First-principles data

We ran DFT-PBEsol on Cr3WSi8 in No. 21 (remark: doubtful: the cell and its end members may not have kept one structure) and found that its ΔH_mix relative to CrSi2 (Fddd) and WSi2 (Fddd) is 16.20 meV atom⁻¹.